DFT results

Calculations on SnZnMg14 [Amm2] with r²SCAN yield a density of states at the Fermi energy including spin-orbit interaction of 0.39 per eV per atom.